r2SCAN with HSE06 band edges gives a nickel-on-tin substitution in Ag2ZnSnS4 (space group I-42m, No. 121) a unpaired electrons (charge +1) of 3, a unpaired electrons (charge 0) of 4 and a unpaired electrons (charge -1) of 3.

r2SCAN with HSE06 band edges predicts that a sulfur-on-phosphorus substitution in pyrite PtP2 (remark: further charges may be stable) has a unpaired electrons (charge +1) of 0.00 and a unpaired electrons (charge 0) of 1.

r2SCAN with HSE06 band edges gives a potassium-on-barium substitution in Ba3ZnPtO6 (space group R-3c, No. 167) (remark: further charges may be stable) a unpaired electrons (charge 0) of 1 and a unpaired electrons (charge -1) of 0.00.

r2SCAN with HSE06 band edges gives a nitrogen-on-sulfur substitution in K2ZnSb(SH)S3 (space group P-1, No. 2) (2i Wyckoff site with reduced coordinates (0.01, 0.8, 0.29)) a unpaired electrons (charge -2) of 1.

r2SCAN+rVV10 with HSE06 band edges gives Ge on Sb's site in KSb (space group P21/c) (site 4e at 0.32 0.6 0.29) a unpaired electrons (charge +1) of 0.00, a unpaired electrons (charge 0) of 1 and a unpaired electrons (charge -1) of 0.00.

r2SCAN with HSE06 band edges predicts that a vacant oxygen site in orthorhombic LaInO3 (space group Pnma, No. 62) (Wyckoff 4c, x = 0.46, y = 0.25, z = 0.61) (remark: further charges may be stable) has a unpaired electrons (charge +2) of 0.00, a unpaired electrons (charge +1) of 1 and a unpaired electrons (charge 0) of 0.00.

r2SCAN with HSE06 band edges predicts that F on O's site in SrAl2Sb2O7 (space group R32) (site 3b at 0 0 0.5) (remark: further charges may be stable) has a unpaired electrons (charge +1) of 0.00 and a unpaired electrons (charge 0) of 1.

r2SCAN with HSE06 band edges predicts that sulfur on the fluorine site in SrLa2S2F4 (space group I4/mmm, No. 139) has a unpaired electrons (charge +1) of 0.00, a unpaired electrons (charge 0) of 1 and a unpaired electrons (charge -1) of 0.00.

r2SCAN+rVV10 with HSE06 band edges gives antimony on the sulfur site in RbSbS2 (space group P-1, No. 2) (2i Wyckoff site with reduced coordinates (0.29, 0.38, 0.62)) a unpaired electrons (charge +3) of 0.00, a unpaired electrons (charge +1) of 0.00, a unpaired electrons (charge 0) of 1 and a unpaired electrons (charge -1) of 0.00.

r2SCAN+rVV10 with HSE06 band edges predicts that a manganese-on-arsenic substitution in As2TeSe2 (space group C2/m, No. 12) (4i Wyckoff site with reduced coordinates (0.3, 0, 0.86)) (remark: The perfect crystal gains by a distortion that a defect or a carrier set off in another calculation, so it is probably unstable at 0 K, and these numbers are for the undistorted form) has a unpaired electrons (charge +1) of 3, a unpaired electrons (charge 0) of 4 and a unpaired electrons (charge -1) of 5.

r2SCAN with HSE06 band edges gives Zr on Ba's site in BaZrO3 (space group I4/mcm) (remark: further charges may be stable) a unpaired electrons (charge +2) of 0.00 and a unpaired electrons (charge +1) of 1.

r2SCAN+rVV10 with HSE06 band edges predicts that tellurium on the zinc site in Zn3BeTe4 (space group P-43m, No. 215) has a unpaired electrons (charge +2) of 0.00, a unpaired electrons (charge +1) of 1, a unpaired electrons (charge 0) of 0.00, a unpaired electrons (charge -1) of 1 and a unpaired electrons (charge -2) of 0.00.